Within optB88-vdW//rev-vdW-DF2, the reaction C2H2* → 2 CH* on Ir(111) (remark: not checked against measurements) is found to have a ΔE of reaction with adsorbates at infinite separation of -0.56 eV.

Within rev-vdW-DF2, the reaction CH3CHC* → CH2CHC* + H* on Al-terminated θ-CuAl2(001) is found to have a length of the breaking C-H bond in the transition state of 1.66 angstrom, an absolute value of the transition-state imaginary frequency, frozen slab of 821 cm-1, a net Bader charge of the adsorbate at the transition state of -2.34 e and a ΔE_ZPE‡ for the forward reaction of -0.17 eV.

The reaction WF6 → WF5* + F* at a full inhibitor layer of butanethiol (bound by BuSH → C4H9S* + ½ H2; 5.6 per nm²) on clean (100) surface of TiN (1.78 nm² surface unit cell, gas-phase pressure of 10 Pa) was studied in transition-state theory on rev-vdW-DF2//r2SCAN+rVV10 (remark: not checked against measurements; an unconfirmed saddle; its electronic state is in doubt; other bonds change too; the inhibitors move aside, over an unknown barrier; the reference layer relaxed to a lower form; with estimated vibrations), where its Arrhenius Ea of the reaction from the adsorbed state at 400 °C equals 2.16 eV, its log10 of the surface reaction rate constant relative to the adsorbed state, k in s⁻¹, T = 400 °C equals -5.3 and its log10 of the forward turnover frequency in s⁻¹ at 400 °C, neglecting the reverse reaction equals -14.8.

Within rev-vdW-DF2//r2SCAN+rVV10, a neutral Sb atom on P's site in H-covered 2×2 InP(001) surface (1.39 nm² periodic cell with one H atom on every dimer) (remark: r2SCAN+rVV10 missed its lab check) is found to have a segregation energy from the ninth atomic layer to the top atomic layer (a covered site) (negative if favourable) of -0.01 eV, a segregation energy from the ninth atomic layer to the top atomic layer (a threefold site next to one anion) (negative if favourable) of -0.71 eV, a segregation energy from the ninth atomic layer to the third atomic layer (negative if favourable) of -0.45 eV, a segregation energy from the ninth atomic layer to the fifth atomic layer (negative if favourable) of -0.04 eV and a segregation energy from the ninth atomic layer to the seventh atomic layer (negative if favourable) of -0.09 eV.

Within a collision-limit estimate on CCSD(T)//PBE0-D3(BJ), the gas-phase reaction MnCp(C2Me2)(CO)2 → MnCp(CO)2 + butyne (C2Me2: 2-butyne, butyne: 2-butyne) (remark: not checked against measurements; a ground state's spin is unsure) is found to have a common logarithm of an upper bound on the high-pressure-limit rate constant in s⁻¹ at 200 °C of 3.3, a common logarithm of an upper bound on the high-pressure-limit rate constant in s⁻¹ at 300 °C of 6.2 and a common logarithm of an upper bound on the high-pressure-limit rate constant in s⁻¹ at 400 °C of 8.2.

a single gas-phase pair of neutral Sn and Ta atoms (different orbitals for different spins, lowest state found) was studied in scalar-relativistic CCSD(T) (remark: less sure, as one determinant describes the pair poorly; unlike r2SCAN's), where its Nα − Nβ at R = 1.6 Å equals 1.

polar orthorhombic (Pca21) Hf0.5Zr0.5O2 with uncompensated vacancies on 3.12% of the O sites ((001) film at 0% biaxial strain, one quasi-random Hf16Zr16O62 cell, single domain, axis 1 the long one and 3 along the polarization as counted from fluorite) was studied in r2SCAN+rVV10 (remark: not checked against measurements), where its e33 piezoelectric coefficient equals -1.84 C/m², its e31 piezoelectric coefficient equals -1.41 C/m², its e32 piezoelectric coefficient equals -1.60 C/m², its e15 piezoelectric coefficient equals -0.21 C/m² and its e24 piezoelectric coefficient equals 0.67 C/m².

interstitial H in amorphous In2O3 (180-atom sample no. 2) was studied in DFT (r2SCAN) (remark: a learned potential made the glass; not checked against measurements; the RPA puts such levels lower in energy), where its charge transition level ε(+1/-1) below the CBM using the lowest-energy site of each charge state (-1 state restricted to the hydride) equals -1.56 eV.

Within r2SCAN + T-matrix and Boltzmann transport, a Sr_Ga center in zinc-blende GaAs (charge state -1, off-center Sr, free-carrier scattering neglected, defect concentration 1×10²⁰ cm⁻³) (remark: this method missed its lab check on dopants that give free carriers; the defect's scattering is probably a little low; rough, as an atom is too loosely held to be harmonic) is found to have a phonon heat conductivity at a temperature of 200 K of 21.5 W/(m·K), a phonon heat conductivity at a temperature of 400 K of 13.5 W/(m·K) and a phonon heat conductivity at a temperature of 600 K of 9.94 W/(m·K).

Within LAK on r2SCAN geometries, an In atom (bonded to 5 O; to 6 O without the defect; 2.16 Å from the defect) at an O vacancy (charge 0; the missing O was bonded to 2 In and 2 Zn; nearest metals In at 2.0 Å, In at 2.2 Å, Zn at 2.6 Å, Zn at 3.1 Å and In at 3.7 Å) in amorphous 2:1:2 indium-gallium-zinc oxide (remark: such values missed their lab check, which had only other elements; a learned potential made the glass; it may ionize in a larger cell) is found to have a ¹¹⁵In C_Q of 164 MHz.

Pyridine adsorbed on amorphous Al2O3 with 7.2×10¹⁴ OH/cm² (1.11 nm² surface unit cell, gas-phase pressure of 10 Pa) was studied in transition-state theory on HSE06-D3(BJ)//r2SCAN+rVV10 (remark: not checked against measurements; includes a surface proton's move; one patch of a glass that a learned potential made; the slab has a lower form), where its log10 of the equilibrium fractional coverage of the molecular (non-dissociated) precursor state at 250 °C, ignoring its reactions equals -0.3.

SiH3SiHSiH3 adsorbed on CoSi2(110) exposing both Co and Si atoms was studied in rev-vdW-DF2 (remark: an adsorbate has partly split; some starts fell apart, so it may be short-lived), where its shortest interfacial Si–Co bond, adsorbate Si to surface Co equals 2.25 angstrom, its d_min(Si_ads-Si_surf) equals 2.36 angstrom, its shortest interfacial H–Si bond, adsorbate H to surface Si equals 1.77 angstrom, its shortest interfacial H–Co bond, adsorbate H to surface Co equals 1.53 angstrom, its longest Si–H bond in the adsorbed species equals 1.88 angstrom and its max. Si-Si bond length (adsorbate) equals 2.93 angstrom.

zinc-blende SiC (3C, F-43m) with 6.25% P substitution on the C sublattice (3.0×10²¹ dopants/cm³) (neutral dopants in a periodic supercell, undoped r2SCAN lattice parameters, without SOC) was studied in DFT (r2SCAN) (remark: the same calculation in HSE06 missed its lab check), where its computed doping-induced change in the separation of the host-like conduction and valence band edges equals -0.211 eV.

A V_Zr center in monoclinic ZrO2 (charge -3, spin 1/2, about C1 symmetry, nucleus: Zr with 7 O at 2.04 to 2.29 Å, 2.06 Å from the atom with the most spin) was studied in PBEsol on HSE06 geometries (remark: this charge is never the stable one), where its net spin within the atom's Voronoi cell equals -0.012 electrons.

An O atom (bonded to 4 In; 2.94 Å from the defect) at an O vacancy holding two H (charge +2; as one H on metal and a hydroxyl; the missing O was bonded to 4 In; nearest metals In at 2.1 Å, In at 2.2 Å, In at 2.3 Å, In at 2.6 Å and In at 3.6 Å) in amorphous In-Ga mixed oxide with a molar In-to-Ga ratio of 2:1 was studied in DFT (r2SCAN) (remark: not checked against measurements; a learned potential made the glass; without the cell's charged background, about 0.2 eV higher per unit of positive charge; with the core hole its sign may differ), where its initial-state ΔBE(O 1s) vs. the O mean in the defect-free film equals -0.10 eV and its initial-state O 1s core-level binding energy shift relative to the same atom in the defect-free structure equals 0.11 eV.

Within DFT (r2SCAN), an As_O center in B-Ta2O5 (occupying 8f with 2 Ta neighbours at an average 1.92 Å) is found to have a Q_Bader(As), q = +5 of 1.86 e, a Q_Bader(As), q = +3 of 0.98 e and a Q_Bader(As), q = -1 of -0.76 e.